When zincblende beryllium telluride is calculated with r²SCAN, the hole effective mass in the lightest direction is 0.41 mₑ, the hole effective mass in the heaviest direction is 0.41 mₑ, the hole DOS mass is 1.39 mₑ, the VB1–VB2 splitting at the VBM is 0.00 eV, the smallest energy separation to the next band among states near the valence band maximum is 0.00 eV and the splitting between the spin-up and spin-down valence band maxima is 0.00 eV.
When HgZnSiO4 (I-4) is calculated with r²SCAN, the hole effective mass in the lightest direction is 2.01 mₑ, the hole effective mass in the heaviest direction is 2.80 mₑ, the splitting between the spin-up and spin-down valence band maxima is 0.00 eV and the VB1–VB2 splitting at the VBM is 0.53 eV.
When ZnIn2As2Br2 (Pmn21) is calculated with r²SCAN, the hole effective mass in the lightest direction is 0.35 mₑ, the hole effective mass in the heaviest direction is 9.03 mₑ, the hole DOS mass is 1.11 mₑ, the VB1–VB2 splitting at the VBM is 0.09 eV, the smallest energy separation to the next band among states near the valence band maximum is 0.00 eV and the splitting between the spin-up and spin-down valence band maxima is 0.00 eV.